Simulation summary

a-InGaZnO4 (cooling rate 270 K/ps), Zn atom (neighbours O at 1.90, 2.04 and 2.12 Å; H at 1.66 Å; nearest metal Ga at 2.79 Å; 1.66 Å from the defect) at an O vacancy holding one H (charge +1; as H on metal; the missing O was bonded to 1 In and 3 Zn; nearest metals Zn at 1.9 Å, Zn at 1.9 Å, Zn at 2.3 Å, In at 2.4 Å and Ga at 3.6 Å) by r2SCAN ΔSCF (remark: not checked against measurements; a learned potential made the glass; without the cell's charged background, about 0.2 eV higher per unit of positive charge) -> ΔE_B(Zn 2p) with respect to the pristine-film Zn average 0.87 eV